Calculated properties

Q: What does RPBE give for the (10-1) surface of monoclinic MoS3Ti (P21/m) (remark: on (10−1), nearest to S)?
A: The Ea(H2(g) dissociative adsorption, RPBE) is 1.76 eV.

Task: estimate the RPBE result for the (110) surface of orthorhombic AsRuTi (Ima2) (remark: on (110), next to Ru and Ti).
Answer: Ea(H2(g) dissociative adsorption, RPBE) 0.08 eV and dissociative chemisorption energy of H2 with fragments on neighbouring sites at the RPBE level -0.39 eV

Task: estimate the RPBE result for the (100) surface of rock-salt ScN (Fm-3m) (remark: on (100), next to N and Sc).
Answer: Ea(H2(g) dissociative adsorption, RPBE) 0.732 eV, ETS for H2 dissociation in RPBE 0.73 eV and dissociative chemisorption energy of H2 with fragments on neighbouring sites at the RPBE level 0.62 eV

Task: estimate the RPBE result for the (10-13) surface of hexagonal B6NbZr2 (P6/mmm) (remark: on (10−13), next to B and Nb).
Answer: Ea(H2(g) dissociative adsorption, RPBE) 0.23 eV, RPBE energy barrier for H2 dissociation from the molecularly adsorbed state 0.40 eV and ETS for H2 dissociation in RPBE 0.23 eV

Task: estimate the RPBE result for the (111) surface of cubic In3La (Pm-3m) (remark: on (111), next to In and La).
Answer: Ea(H2(g) dissociative adsorption, RPBE) 0.609 eV, RPBE energy barrier for H2 dissociation from the molecularly adsorbed state 0.68 eV, ETS for H2 dissociation in RPBE 0.61 eV and dissociative chemisorption energy of H2 with fragments on neighbouring sites at the RPBE level 0.27 eV

Task: estimate the RPBE result for the (11-2) surface of monoclinic AlCo3Si5 (C2/c) (remark: on (11−2), next to Al and Co).
Answer: Ea(H2(g) dissociative adsorption, RPBE) 0.44 eV, ETS for H2 dissociation in RPBE 0.44 eV and dissociative chemisorption energy of H2 with fragments on neighbouring sites at the RPBE level -0.34 eV

Task: estimate the the study of a molecule's splitting in DFT (RPBE, on a path from the gas that only a learned potential relaxed) result for the (111) surface of antifluorite sodium monoxide (remark: on (111)).
Answer: Ea(H2(g) dissociative adsorption, RPBE) 0.00 eV

Task: estimate the RPBE result for the (01-12) surface of GaSnO2 (R-3m) (remark: on (01−12), next to Ga and O).
Answer: Ea(H2(g) dissociative adsorption, RPBE) 0.948 eV and ETS for H2 dissociation in RPBE 0.95 eV